Calculated properties

With HSE06, we obtain for Al2NiRu [P4/mmm, No. 123] a lowest q = 0 optical phonon frequency ν_opt (minus sign if imaginary) of 163.3 cm^-1.
With PET-OMat-S (machine-learned potential), we obtain for Ni3PtV2 [P4/mmm, No. 123] a lowest q = 0 optical phonon frequency ν_opt (minus sign if imaginary) of 82.42 cm^-1.
With PBEsol, we obtain for Zr3VC3N [R3m] a lowest q = 0 optical phonon frequency ν_opt (minus sign if imaginary) of 127.4 cm^-1.
Calculations on CoAuS2 [P6_3/mmc, No. 194] with MACE-MPA-0 (machine-learned potential) yield a lowest q = 0 optical phonon frequency ν_opt (minus sign if imaginary) of 39.44 cm^-1.
Calculations on TiV4C5 [R-3m, No. 166] with PET-OMat-S (machine-learned potential) yield a lowest q = 0 optical phonon frequency ν_opt (minus sign if imaginary) of 137.6 cm^-1.
With PET-MAD-S 1.6 (machine-learned potential), we obtain for Cd3Hg2SSe4 [R3m, No. 160] a lowest q = 0 optical phonon frequency ν_opt (minus sign if imaginary) of 18.90 cm^-1.
With optPBE-vdW, we obtain for In2Mn [P4/mmm, No. 123] a lowest q = 0 optical phonon frequency ν_opt (minus sign if imaginary) of 73.42 cm^-1.
With PBEsol, we obtain for Al6Nb [C2/m, No. 12] a lowest q = 0 optical phonon frequency ν_opt (minus sign if imaginary) of 116.5 cm^-1.
Calculations on AlIn6P7 [R3m, No. 160] with PET-OMAD-S (machine-learned potential) yield a lowest q = 0 optical phonon frequency ν_opt (minus sign if imaginary) of 30.56 cm^-1.
Calculations on Ir2MoTi3 [P-3m1, No. 164] with MACE-MPA-0 (machine-learned potential) yield a lowest q = 0 optical phonon frequency ν_opt (minus sign if imaginary) of 80.41 cm^-1.
With PBEsol, we obtain for In2Pd5Mg [I4/mmm, No. 139] a lowest q = 0 optical phonon frequency ν_opt (minus sign if imaginary) of 46.62 cm^-1.
With PET-OMat-S (machine-learned potential), we obtain for Ni3Pt4Cr [I4/mmm, No. 139] a lowest q = 0 optical phonon frequency ν_opt (minus sign if imaginary) of 77.61 cm^-1.